DFT results

DD-RSH-CAM gives CoCl3 [P-31m] a calculated smallest direct gap of 4.422 eV and a median energy of the optical transitions of 8.511 eV.
r2SCAN meta-GGA predicts that Ba2CuFeO3S [P4/nmm] (-3.6% biaxial strain in the (100) plane) has a lattice constant c of 15.92 Å, a density of 6.170 g/cm³, a mean distance to the nearest neighbour of 2.217 Å, a shortest distance from O to its first shell of neighbours of 1.878 Å, a longest distance from O to its first shell of neighbours of 2.091 Å and a strain normal to the (100) plane of 3.433 %.
r2SCAN meta-GGA gives CaBaPCl [R3m] (remark: doubtful) a hole mass (harmonic mean over directions) of 1.007 m_e.
r2SCAN meta-GGA predicts that ordered Ta0.25Nb0.75As0.25P0.75 [Cm] (at a pressure of 20 GPa) has a volume of 14.9 Å³ per atom.
r²SCAN+rVV10 gives MoOF4 [C2/c] a shear modulus (Hill average) of 8.72 GPa, a Young's modulus (Hill average) of 22.27 GPa and a Poisson's ratio (Hill average) of 0.278.
HISS predicts that Sn2AgNi4Sb [I4/mmm] (at the lattice parameters of Ni4InSn2Sb) has a calculated band gap of 0.00 eV.
r²SCAN-L gives SnCuNiPd [Pmmm] a formation energy of -0.18 eV per atom.
SCAN+rVV10 predicts that MoNi4 [I4/m] (+1.5% uniaxial strain along [110]) has a density of states within about 0.2 eV of the Fermi level of 0.959 states/eV per atom.
DFT-LDA predicts that Mg3OSe2 [Immm] has a hole mass (harmonic mean over directions) of 0.530 m_e and a median energy of the optical transitions of 6.002 eV.
SevenNet-l3i5 (machine-learned potential) gives VNbLi2S4 [P-6m2] a bulk modulus of 73 GPa.
PET-OMat-S (machine-learned potential) gives MnLaC2 [P4_1] a formation energy of -0.20 eV per atom.
DFT (PBEsol) gives RuSrSe3 [Pnma] a formation energy of -0.76 eV per atom.
MS1 gives Ag3CuAl4 [Pmmm] a reflectance at 589 nm of 79.14 %, a refractive index at 589 nm of 1.372, an extinction coefficient at 589 nm of 4.548, a refractive index at 193 nm of 0.974 and an extinction coefficient at 193 nm of 1.702.
DFT (PBEsol) gives Co3VSe6 [R-3] a formation energy of -0.46 eV per atom.
DFT (PBEsol) gives ordered LiAuSe0.5S0.5 [C2/m] (under biaxial strain of +0.5% in the (010) plane) (remark: doubtful: two programs disagree under PBEsol) a calculated band gap of 0.88 eV.
DFT (PBEsol) predicts that CrRbSe2 [C2/c] has a mean distance from the Cr site to its 4 nearest neighbours of 2.313 Å.